crystal  symmetry  case  functional  remark  result
BaSr2O  Fd-3m  hafnium at the strontium position (Hf_Sr), substitution level 1/16  PBEsol  doubtful  net magnetic moment of the simulation cell (spin only) 0.402 Bohr magnetons; maximum local spin moment 0.069 Bohr magnetons
Ba2SeTe  R-3m  Sb substituting for Te, 1 in 7  PBEsol  -  net magnetic moment of the simulation cell (spin only) 1 Bohr magnetons; maximum local spin moment 0.514 Bohr magnetons
MnFePtNi3  P4mm  (110) surface plane, film thickness 7.4 Å  HSEsol  -  workfunction 4.47 eV
RuPd7  Fm-3m  molybdenum at the ruthenium position (Mo_Ru), substitution level 1/4  PBEsol  doubtful  substitution energy E_sub -0.94 eV
Ge3SiC  Cm  -  HSE06  -  density of states N(E) averaged over approximately E_F ± 0.4 eV 0.020 states/eV per atom
PdPtSi2  Pmn21  -  PBEsol  -  speed of sound (longitudinal, polycrystalline) 5.310 km/s; polycrystalline transverse sound velocity 2.733 km/s; elastic Debye temperature θ_D 371.8 K
Ca5Se4Te  I4/m  -  r2SCAN  -  calculated VBM–CBM gap 2.36 eV
ScAuGa  P-6m2  -  LDA  -  density of states N(E) averaged over approximately E_F ± 0.4 eV 0.537 states/eV per atom